Mg₂Al₅ in I4/mmm, #139, +1.2% uniaxial strain along [110] by PET-OMAD-S (machine-learned potential) -> strain energy 0.476 meV atom⁻¹, axial stress under uniaxial loading (tensile positive) 0.707 GPa
ZrHfO₄ in I-4m2, #119, -1.5% biaxial strain in the (001) plane by PET-MAD-S 1.6 (machine-learned potential) -> strain energy 5.316 meV atom⁻¹, direction-averaged in-plane stress σip (positive for tension) -3.976 GPa
Ti₆CN₅ in P2/m, #10, +1.6% biaxial strain in the (001) plane by CHGNet 0.3.0 (machine-learned potential) -> strain energy 4.495 meV atom⁻¹, direction-averaged in-plane stress σip (positive for tension) 4.703 GPa
RbBr in Pm-3m, #221, -2% biaxial strain in the (001) plane by LDA -> strain energy 4.038 meV atom⁻¹, direction-averaged in-plane stress σip (positive for tension) -1.061 GPa